Within DFT-PBEsol, interstitial S in magnesium oxide (MgO) (space group Fm-3m) (ground-state configuration along the migration path) (remark: a rival form or path lies close; not checked against measurements) is found to have a charge-state +2 relaxation volume, Fermi level pinned to the valence band edge of 29.9 Å³ and a relaxation volume at charge +2, Fermi level at the bottom of the conduction band of 49.5 Å³.

A substitutional O impurity at the N site next to interstitial H in 2H-AlN (total spin moment of 0 μB in the +2 charge state and 1 μB in the +1 charge state, with a metastable structure in the +2 charge state) was studied in HISS (remark: one charge is never the lowest (negative U); the pair isn't bound at some charges; one vibration describes it poorly; from an extrapolated curve; such values missed their lab check), where its S (q = +1, from the q = +2 geometry) equals 39.

An O atom (bonded to 2 Si at 1.61 to 1.65 Å with an angle of 148°; 2.2 Å from the defect's centre; 1.1 Å into the amorphous SiO2 from the Si/SiO2 interface at the channel's upper face) at an O vacancy (charge 0; 0.1 Å into the amorphous SiO2 from the Si/SiO2 interface at the channel's upper face) in a stack of Hf0.5Zr0.5O2/SiO2 on Si(001) was studied in r²SCAN ΔSCF on HSE06 geometries (remark: atoms' shifts narrowly missed their lab check; one small model of the interface), where its O 1s chemical shift relative to the same atom in the absence of the defect equals -0.08 eV.

Cr at the coincidence heterointerface of Cu(111) on Si-terminated 3C-SiC(111) (one solute atom per 0.72 nm², with SiC strained -1.4% and -1.4% to fit a 13:9 surface-cell match at 13.9° rotation) was studied in RPBE (remark: the same calculation in r2SCAN missed its lab check; an idealized interface, with no sites tried inside the SiC; the conductor would break within itself first; includes a transfer of charge that parted faces wouldn't have), where its Δ(2γ_int) per solute atom in the Rice-Wang model, solute on the SiC fracture surface (negative = embrittling) equals -0.13 eV.

zirconium nitride (ZrN) (space group Fm-3m) (under hydrostatic tension) was studied in RPBE (remark: past the first instability in r2SCAN), where its hydrostatic stress σh (tension positive) at 20% average linear strain equals 38.1 GPa.

bond scission in WCl6* giving WCl5* + Cl* on Si-terminated tetragonal WSi2(112) after adsorption of an additional 14.5 Si atoms nm⁻² (surface cell area 1.24 nm²) was studied in rev-vdW-DF2 (remark: this method puts whole depositions too far uphill; the layer rearranges into a lower form than its reference; an adsorbed state may be short-lived; the surface itself rearranges; the search may have missed a lower arrangement of the layer), where its ΔE_rxn (species adsorbed separately) equals -1.64 eV.

Within DFT-PBEsol, a free-standing 1.73 nm thick (100) film of Ni (space group Fm-3m) (10 atomic layers) (remark: a lower magnetic state may have been missed) is found to have a maximum magnetic moment per atomic site of 0.72 Bohr magnetons, an algebraically smallest magnetic moment on any atom (largest moment defined as positive) of 0.61 Bohr magnetons and a signed sum of atomic magnetic moments in the 10-atom cell of 6.46 Bohr magnetons.

Within PBE0-D3(BJ)//ωB97X-D3(BJ), an intermediate of the gas-phase ligand exchange Cu(P(CH3)3)(acac) + Al(CH3)3 → Cu(P(CH3)3)(CH3) + Al(acac)(CH3)2 (singlet, with both the old and the new bonds, off the path; acac: acetylacetonate) (remark: not checked against measurements) is found to have a 298 K enthalpy referenced to the isolated reactants of -119.2 kJ mol⁻¹.

Within DFT-r2SCAN, an O atom (bonded to 1 In and 2 Ga; 3.60 Å from the defect) at interstitial H (charge -1; as H on metal; nearest metals In at 1.7 Å, Ga at 2.3 Å, Ga at 2.7 Å, Ga at 2.9 Å and Ga at 3.0 Å) in amorphous In-Ga oxide (In:Ga = 1:5) (remark: not checked against measurements; a learned potential made the glass; usually not the lowest form at this charge; includes a lasting rearrangement of the glass; without the cell's charged background, about 0.2 eV higher per unit of positive charge; with the core hole its sign may differ) is found to have an initial-state O 1s binding energy relative to the average for oxygen in the defect-free film of 0.09 eV and an O 1s binding energy shift without final-state effects, relative to the same atom in the absence of the defect of 0.11 eV.

An O atom (bonded to 2 Ga and 1 Zn; 2.70 Å from the defect) at an O vacancy holding one H (charge -1; as H on metal; the missing O was bonded to 2 Ga and 1 Zn; nearest metals Ga at 1.5 Å, Ga at 1.7 Å, Zn at 2.1 Å, Zn at 3.2 Å and Zn at 3.4 Å) in amorphous In-Ga-Zn-O (In:Ga:Zn = 1:1:2) was studied in HSE06 on r²SCAN geometries (remark: such values missed their lab check; a learned potential made the glass; metals trap two of the electrons, and in HSE06 such forms are almost never as stable as charge +1), where its nuclear quadrupole coupling constant C_Q of ¹⁷O equals 5.36 MHz.

Within PBEsol on HSE06 geometries, F on O's site next to Lu on Hf's site in monoclinic HfO2 (space group P21/c) (charge -1, spin 1/2, on the O site with 3 Hf at a mean 2.08 Å, about C1 symmetry, nucleus: F with 2 Hf at 2.16 to 2.22 Å, 1 Lu at 2.23 Å and 1 O at 2.48 Å, part of the defect, 2.16 Å from the atom with the most spin) is found to have a Voronoi spin population of the atom of 0.009 electrons.

The band of the rock of CH3 bonded to N (the highest in wavenumber of 3 such; 3 modes per cell) at the reacting site before the step O-Mo(NMe2)3* → O-MoH(NMe2)2* + MeN=CH2 (earlier: Mo(NMe2)4 binds at O-H and loses NMe2 as HNMe2) on hydroxylated (101) face of α-cristobalite SiO2 with 4.9 OH nm⁻² present as single silanols (cell area 1.6 nm²) was studied in DFT-PBEsol (remark: such values missed their lab check in r2SCAN+rVV10), where its harmonic vibrational frequency (intensity-weighted average) equals 1206 1/cm.

GaN(10-10), with one OH on each top Ga and one H on each top N, after replacing 4.1 OH per nm² by Br (0.99 nm² cell) was studied in r²SCAN+rVV10, where its highest occupied state of the slab's upper half relative to the vacuum level equals -6.58 eV and its lowest empty level of the top half of the slab, measured from vacuum equals -4.36 eV.

Within LAK on r²SCAN geometries, an O atom (bonded to 1 In, 2 Ga and 1 Zn at 1.94 to 2.30 Å) in amorphous In-Ga-Zn-O (In:Ga:Zn = 2:3:1) (quenched sample no. 6, free of defects) (remark: such values missed their lab check; a learned potential made the glass) is found to have a nuclear quadrupole coupling constant C_Q of ¹⁷O of 2.51 MHz.

Within LAK on r²SCAN geometries, a Zn atom (bonded to 5 O; 2.65 Å from the defect) at interstitial H (charge +1; as a hydroxyl; nearest metals Zn at 2.3 Å, Ga at 2.6 Å, Ga at 2.6 Å, Zn at 2.6 Å and Zn at 2.7 Å) in amorphous Ga-Zn mixed oxide with a molar Ga-to-Zn ratio of 1:1 (remark: such values missed their lab check; a learned potential made the glass) is found to have an electric quadrupole interaction constant C_Q(⁶⁷Zn) of 13.5 MHz.

Si–Si bond breaking by HF attack on Si(SiH3)(OH)2-SiH3 in water (cluster model for Si) (explicit solvation by 2 further H2O, 1 mol dm⁻³ etchant, by an associative mechanism) was studied in DLPNO-CCSD(T)/CBS//B3LYP-D4 plus ωB97M-V/SMD solvation (remark: this method missed its lab check), where its effective activation Gibbs energy at 25 °C (maximum rise above the lowest preceding minimum, reactants included) equals 92.5 kJ mol⁻¹ and its per-bond log10 TST rate (rate in s⁻¹) for 1 M etchant at T = 25 °C equals -3.4.

Mg on Si's site next to Mg on Si's site in 4H-SiC (space group P63mc) (in its lowest form at each charge) was studied in DD-r²SCAN (remark: the spin is unsure; not checked against measurements), where its Ω_rel at q = 0 equals 15.0 Å³, its rate of change of formation energy with (001) in-plane biaxial tensile strain at charge 0 equals -438 meV/%, its strain derivative of the defect formation energy for uniaxial stress along [100] (tensile strain positive), charge state 0, minimum over defect orientations equals -206 meV/% and its dE_f/dε for uniaxial stress ∥ [100] (ε > 0 in tension, q = 0, max. over orientations) equals -159 meV/%.

Within r²SCAN+rVV10, the ligand transfer F* + TiCl4 → Cl* + TiFCl3, which hands Cl to a top Zr atom (originally bonded to 6 F; already with 2 Cl in place of as many F) on β-ZrF4(100) (1.54 nm² cell) (remark: other bonds change too; the saddle may be that of another motion) is found to have a ZPVE correction to the activation barrier from the adsorbed state of -0.01 eV and a zero-point energy correction to the transition-state energy, relative to the separated reactants of 0.03 eV.

InP (F-43m) with Sb replacing 3.12% of the P atoms (6.1×10²⁰ cm⁻³) (periodically repeated neutral impurity, at the pure host's r2SCAN+rVV10 lattice constants, SOC not included) was studied in TASK on r²SCAN geometries (remark: not checked against measurements), where its dopant scattering strength for electrons 0.90 eV from the band edge at scattering vector 0.93 Å⁻¹, as rms matrix element times cell volume equals 65 eV Å³.

Within DFT-PBEsol, antipolar orthorhombic (Pbca) Hf0.25Zr0.75O2 with Gd on 6.25% of the cation sites and compensating vacancies on 1.56% of the O sites (stress-free, one quasi-random Zr23Hf7Gd2O63 cell) (remark: not checked against measurements) is found to have an energy referenced to the polar Pca21 structure of -8.3 meV per formula unit.

the gas-phase protolysis Ni(CH2CHCH2)Cp + CH3CH(CH3)OH → Ni(CH3CH(CH3)O)Cp + CH3CHCH2 was studied in ωB97M-V//ωB97X-D3(BJ) (remark: this method missed its lab check on activation energies; spin-contaminated), where its 298 K activation enthalpy for the singlet channel measured from the separated-reactant asymptote equals 68.8 kJ mol⁻¹.

4H-SiC (P63mc) with Ti on 6.25% of the Si sites (3.0×10²¹ cm⁻³) (periodic array of neutral dopants, site beside 4 C (quasi-cubic), at the undoped r2SCAN lattice, a competing form, moved to the site beside 4 C (hexagonal), site symmetry 3m) was studied in DFT-r2SCAN (remark: not checked against measurements), where its ΔE relative to the most stable form with 3m site symmetry equals 0.07 eV, its mean bond distance between the titanium atom and its first neighbours equals 1.985 Å, its minimum nearest-neighbor bond length d_min of Ti equals 1.981 Å, its largest distance from Ti to a nearest neighbor equals 1.996 Å and its distance of Ti from the ideal lattice position equals 0.02 Å.

Within binary-encounter-Bethe (BEB) theory on G0W0 levels//ωB97X-D3(BJ), gaseous GeH(NH2)3 (name: triaminogermane) (remark: this method missed its lab check) is found to have a maximum total electron ionization cross section σ_max of 12.3 Å².

Within r²SCAN+rVV10, a substitutional Ru impurity at the Ge site in ordered GeSe0.75S0.25 (space group P-1) (chemically ordered alloy, 2i lattice site, coordination shell of 1 S and 2 Se with mean radius 2.53 Å) (remark: this charge state isn't settled) is found to have a nearest-neighbour Ru–Ge distance, charge state -2 of 2.38 Å and a displacement of Ru from the lattice site in charge state -2 of 0.91 Å.

A C atom (in C4H10AlO4; bonded to 3 H and Al) of the adsorbed product of the step O-AlMe(OiPr)* + O3 → O-AlMe(OCMe2-OOOH)* (earlier: AlMe2(OiPr) monomer binds at O-H and loses Me as CH4) on hydroxylated α-Al2O3(0001), with 15.3 bridging OH per nm² (coverage 0.73 per nm²) was studied in HSE06 ΔSCF on r²SCAN+rVV10 geometries (remark: not checked against measurements; the product may have lower forms), where its C 1s binding energy shift relative to C bonded to 3 H and Al in gas-phase AlMe2(OiPr) equals -2.27 eV.

The reaction N-H* + N-SiH2Cl* → (N)2SiH2* + HCl (later ligand exchange; following N-H* + SiH2Cl2 → N-SiH2Cl* + HCl; the grafted Si is bonded to one NH of the surface) on β-Si3N4(0001) with 6.0 surface NH2 and 6.0 surface NH species per square nanometre (1.50 nm² surface cell) was studied in r²SCAN+rVV10 (remark: this method missed its lab check on barriers; may be largely strain; other bonds change too; the path ends above the lowest product, and the step's own rise may be far lower), where its max(Ej − Ei) over all states i and later states j of the reaction path, including the desorbed state equals 1.93 eV.

Within DFT-HSE06, a substitutional O impurity at the P site next to a substitutional Te impurity at the P site in zinc blende GaP (space group F-43m) (charge +1, spin 1/2, about C1 symmetry, nucleus: Ga with 4 P at 2.36 Å, 3.87 Å from the atom with the most spin, the lower in isotropic coupling's size of 2 such) (remark: this charge is never the stable one; the isotropic part lacks core polarization) is found to have a ⁶⁹Ga principal hyperfine coupling constant (smallest in magnitude) of 102 MHz, a ⁶⁹Ga principal hyperfine coupling constant (second largest in magnitude) of 103 MHz and a gallium-69 hyperfine parameter along the principal axis of strongest coupling of 118 MHz.

Within PBEsol on rescaled r²SCAN geometries, a suspended (110)-oriented film, 1.89 nm in thickness, of hafnium silicide (HfSi2) (space group Cmcm) (32 atomic layers, symmetric Si termination, as-cut d12 = 0.38 Å to the subsurface Si layer) (remark: this method missed its lab check on elements' work functions) is found to have a work function Φ of 4.88 eV.

Within PBEsol on rescaled r²SCAN geometries, the V_Mo–F complex in molybdenum nitride (MoN) (space group Pnma) (F at Mo vacancy, 2 Mo and 3 N neighbours, host N displaced off lattice sites, vacancy formation included, F from HF releasing H2, elemental Mo reference) (remark: not checked against measurements; the defect's cell may have distorted, which slightly raises its energy) is found to have a solution energy E_sol excluding zero-point energy of 3.98 eV and a heat of solution with the ZPE correction calculated in r2SCAN of 3.94 eV.

Within HSE06 on r²SCAN geometries, an O atom (bonded to 1 In, 1 Ga and 2 Zn; to 1 In, 1 Ga and 1 Zn without the defect; 2.76 Å from the defect) at an O vacancy holding two H (charge 0; as two H on metals; the missing O was bonded to 1 In, 1 Ga and 2 Zn; nearest metals Ga at 1.8 Å, Zn at 2.1 Å, In at 2.4 Å, Zn at 2.6 Å and Ga at 3.3 Å) in amorphous In-Ga-Zn-O (In:Ga:Zn = 1:1:4) (remark: such values missed their lab check; a learned potential made the glass; the sign means little, as η is near 1) is found to have a nuclear quadrupole coupling constant C_Q of ¹⁷O of -3.77 MHz.

Within DFT-r2SCAN, the O primary knock-on atom (PKA) in N2OSi2 (sinoite-type, a > b > c, coordinated by 2 Si, 200-atom cell, T = 0 K, initial velocity along [-0.18 0.26 1], 61° from a bond vector toward a neighbor, aimed to miss the N atom 2.5 Å ahead by 1.3 Å, one run at a recoil energy of 18.8 eV) (remark: not checked against measurements) is found to have a stored energy of the relaxed damage of 7.46 eV.

Within HISS, a substitutional Co impurity at the La site in hexagonal La2O3 (space group P-3m1) (spin state with total moment 4 μB for defect charge 0 and 3 μB for defect charge -1) is found to have a ΔQ (0/-1) of 2.34 amu^½ Å and a maximum atomic displacement between charge states 0 and -1 of 0.16 Å.